Task: estimate the hybrid DFT (HSE06) result for La4Ti2Zn2Bi3AsO4 (Fmm2) (remark: doubtful: it includes the strain energy of another functional's geometry).
Answer: alloy formation enthalpy from the P-4m2 parent compounds La2TiZnAs2O2 and La2TiZnBi2O2 8.247 meV/atom